Computed values

r2SCAN+rVV10 gives Hg3(BO3)2 in R-3c a bulk modulus K of 52 GPa.
r2SCAN gives MoCrReB6 in P3m1 (spin-paired calculation) a bulk modulus K of 320 GPa.
r2SCAN predicts that FeSeS in Pca21 has a bulk modulus K of 138 GPa.
r2SCAN predicts that Li4PtCdGe2 in R3m has a bulk modulus K of 68 GPa.
r2SCAN gives Gd2CuBi2 in P63mc a bulk modulus K of 64 GPa.
r2SCAN predicts that MgAuIn in Pnma has a bulk modulus K of 74 GPa.
r2SCAN+rVV10 gives K2V4O11 in C2/m a bulk modulus K of 64 GPa.
r2SCAN predicts that CsAu3P6 in P2/m has a bulk modulus K of 31 GPa.
r2SCAN predicts that Li3LaBi2 in P-3m1 has a bulk modulus K of 39 GPa.
PBE predicts that EuB6 in Pm-3m has a bulk modulus K of 152 GPa. When EuB6 (Pm-3m) is measured, the bulk modulus is 167 GPa (200 K, from elastic constants).
r2SCAN gives CsBiF6 in F-43m a bulk modulus K of 6 GPa.
r2SCAN predicts that CsNbO3 in Pbcm has a bulk modulus K of 22 GPa.
PBE predicts that La3Cr4O12 in Pmmm has a bulk modulus K of 183 GPa.
r2SCAN predicts that TaVBe in Imma has a bulk modulus K of 187 GPa.
r2SCAN predicts that EuWB4 in Cmmm has a bulk modulus K of 203 GPa.
r2SCAN gives VMo3H4 in P63/mmc (spin-paired calculation) a bulk modulus K of 258 GPa.
r2SCAN predicts that EuCdSi in P-62m has a bulk modulus K of 56 GPa.
r2SCAN+rVV10 predicts that CsLiPbO3 in P21/m has a bulk modulus K of 55 GPa.
r2SCAN predicts that BaAlF5 in P21/m has a bulk modulus K of 50 GPa.
r2SCAN predicts that SrZrN2 in R-3m (spin-paired calculation) has a bulk modulus K of 162 GPa.
r2SCAN predicts that EuRhAs in I41md has a bulk modulus K of 96 GPa.
r2SCAN+rVV10 predicts that rutile HfO2 has a bulk modulus K of 232 GPa. Measurements on HfO2 (PbCl2 type, Pnma) find a bulk modulus of 340 GPa.
r2SCAN gives Ni6Cd2CN in P4/mmm a bulk modulus K of 203 GPa.
r2SCAN gives Li2NbReAl2 in P4/nmm (spin-paired calculation) a bulk modulus K of 37 GPa.